Calculations on hexagonal Laves phase Fe2Hf with DFT-r2SCAN yield a normalized volume derivative of the magnetic moment, (V/M)(dM/dV) of 1.12 and a bulk modulus of elasticity of 150 GPa.
With DFT-r2SCAN, we obtain for Pd2AuZn2 (space group P4/mbm) a Fermi-level density of states g(EF) in the presence of SOC of 0.29 per eV per atom.
With r2SCAN+U, we obtain for CoW3(PO4)6 (space group R3) a crystallographic density Dx of 4.21 g cm⁻³.
Calculations on HfSe2Cl12 (space group Fdd2) with r2SCAN+rVV10 yield a mh* (∥ c) of 3.9 mₑ, an a-axis hole mass mh,a of 12 mₑ and a mh* (∥ b) of 15 mₑ.